Calculated properties

Q: What does PBEsol give for Al5Sn [Cmmm]?
A: The average volume per atom is 18 Å3/atom.

Q: What does rVV10 give for In4SSe5 [Cm] (+2.4% uniaxial strain along [010])?
A: The average volume per atom is 27 Å3/atom.

Task: estimate the r2SCAN result for HgS2Zn [R3m].
Answer: min. optical phonon freq. at Γ (imag. as negative) 36.78 1/cm, lattice thermal conductivity (κxx + κyy + κzz)/3 at 300 K 1.872 W m⁻¹ K⁻¹, lattice contribution to the thermal conductivity normal to the c axis at 300 K 2.138 W m⁻¹ K⁻¹ and average κL at 300 K (isotopically pure) 1.901 W m⁻¹ K⁻¹

Task: estimate the PET-OMat-S (machine-learned potential) result for CdFe2Y3 [P4/mmm].
Answer: min. optical phonon freq. at Γ (imag. as negative) 52.89 1/cm

Task: estimate the LDA result for CuNi2Ti [I-4m2].
Answer: calculated bandgap energy 0.0 eV

Q: What does r2SCAN give for CoAuAg2 [R3m] (on the lattice of PtAuAg2)?
A: The magnetic moment per atom is 0.5 Bohr magnetons per atom.

Q: What does r2SCAN give for AgBa2Sr2 [P4/mmm]?
A: The D_calc is 3.460 g/cm^3, the average nearest-neighbor distance is 3.475 Å, the length of lattice vector a is 6.387 Å, the unit-cell edge length c is 6.562 Å and the mean Ag-site bond distance (CN = 6) is 3.223 Å.

Task: estimate the HSE06 result for Pb5SrTe6 [C2/m] (on the lattice of SrCa5Te6).
Answer: calculated direct band gap 1.446 eV